1. Bi5AsSe3Te3 (space group P3m1), +2% biaxial strain in the (0001) plane: HSE06 (remark: doubtful: the k-points may have missed a band edge, or a crossing of bands) calculated smallest direct gap 0.385 eV